First-principles data

zinc-blende cadmium(II) telluride, V_Te-V_Te complex, charge 0, atom: Te with 4 Cd at 2.81 to 2.99 Å, 4.5 Å from the defect
functional: r²SCAN
QTAIM atomic charge of Te in the ground state: -0.61 e
change in Te Bader charge relative to the perfect crystal: -0.01 e